When ZrSnS₄ (space group #12) is calculated with LDA, the formation enthalpy is -1.19 eV atom⁻¹.
We ran PET-MAD-S 1.6 (machine-learned potential) on HgZn₂S₃ (space group #156) and found that its formation enthalpy is -0.72 eV atom⁻¹.
We ran PET-OMAD-S (machine-learned potential) on PbCd₂SeTe₂ (space group #44) and found that its formation enthalpy is -0.33 eV atom⁻¹.
We ran LDA on V₃WSi₈ (space group #71) (remark: doubtful: it includes the strain energy of another functional's geometry) and found that its formation enthalpy is -0.51 eV atom⁻¹.
When TiHf₂NbSi₄ (space group #47) is calculated with r²SCAN (remark: doubtful: it includes the strain energy of another functional's geometry), the formation enthalpy is -0.42 eV atom⁻¹.
When Lu₂In₃Ga₃ (space group #25) is calculated with PET-OMAD-S (machine-learned potential), the formation enthalpy is -0.41 eV atom⁻¹.
When WPt₂Si₃ (space group #26) is calculated with r²SCAN, the formation enthalpy is -0.55 eV atom⁻¹.
When ZnS (space group #194) is calculated with MS2 (remark: doubtful: it includes the strain energy of another functional's geometry), the formation enthalpy is -0.46 eV atom⁻¹. In the lab, ZnS (F-43m) shows a formation enthalpy of -205.98 kJ/mol, or -1.0674 eV/atom (298 K, more stable of two crystalline forms).